Calculated properties

r2SCAN+U run on Ca2TiWO6 (P-1) finished: separation of the two highest valence bands in the VBM spin channel = 0.00 eV